{"compound": "Tl2SrTi2O6", "space_group": "I4/mmm", "method": "PBEsol", "volume [Å³ per atom]": 15.3}